Computed values

amorphous Al2O3 with 7.2×10¹⁴ OH/cm², reaction O-[C3H9Si]* + HfCl4 → O-HfCl3* + [C3H9Si]Cl at a full inhibitor layer of (dimethylamino)trimethylsilane (bound by SiMe3(NMe2) + H* → SiC3H9* + C2H7N; 2.7 per nm²), 1.11 nm² cell by r2SCAN+rVV10 (remark: not checked against measurements; one patch of a glass that a learned potential made; the slab has a lower form) → transition-state energy referenced to the reactants at infinite separation 0.46 eV, E_a from the adsorbed state 1.23 eV, reaction energy with the products still adsorbed, referenced to the separated reactants -0.39 eV, reaction energy to the fully separated products, referenced to the separated reactants -0.84 eV
methylated amorphous SiO2 as a model for SiOCH, with 2.8 Si–CH3 nm⁻² and 1.4 OH nm⁻², reaction benzaldehyde → C7H6O(CH3)* (in which the surface's Si-C bond parts, with what it took from the surface in brackets), 1.45 nm² cell by ωB97M-V//r2SCAN+rVV10 (remark: r2SCAN+rVV10 missed its lab check on barriers; one patch of a glass that a learned potential made; the slab may have a lower form) → transition-state energy referenced to the reactants at infinite separation 2.28 eV
bare Ru(0001), reaction Ru(tmm)(CO)3 → C7H5O3Ru* + H* (by C-H scission; Ru(tmm)(CO)3 = tricarbonyl(trimethylenemethane)ruthenium) at a full inhibitor layer of iodoethane (bound by EtI → C2H4* + I* + ½ H2; 2.5 per nm²), 1.57 nm² cell by rev-vdW-DF2//r2SCAN+rVV10 (remark: not checked against measurements; an unconfirmed saddle) → transition-state energy referenced to the reactants at infinite separation 0.79 eV, E_a from the adsorbed state 1.33 eV, change in transition-state energy due to the inhibitor (inhibited − uninhibited, most favorable site on each) 3.83 eV
β-Si3N4(0001) with 6.0 OH and 6.0 NH per nm², reaction O-H* + Hf(NMe2)4 → O-Hf(NMe2)3* + HNMe2 (Hf(NMe2)4 = tetrakis(dimethylamido)hafnium) at a full inhibitor layer of (dimethylamino)trimethylsilane (bound by SiMe3(NMe2) + H* → SiC3H9* + C2H7N; 2.0 per nm²), 1.50 nm² cell by optB88-vdW//r2SCAN+rVV10 (remark: not checked against measurements; from a constrained structure, not a true saddle; the slab has a lower form) → transition-state energy referenced to the reactants at infinite separation 0.49 eV, E_a from the adsorbed state 1.20 eV, change in transition-state energy due to the inhibitor (inhibited − uninhibited, most favorable site on each) 1.62 eV
W (110), bare, reaction [C4H9N]H* + Hf(NMe2)4 → [C4H9N]Hf(NMe2)3* + HNMe2 (Hf(NMe2)4 = tetrakis(dimethylamido)hafnium) at a full inhibitor layer of butylamine (bound by BuNH2 → C4H10N* + ½ H2; 6.1 per nm²), less one molecule per cell,, 1.48 nm² cell by r2SCAN+rVV10 (remark: not checked against measurements; from a constrained structure, not a true saddle) → transition-state energy referenced to the reactants at infinite separation 6.33 eV, E_a from the adsorbed state 6.97 eV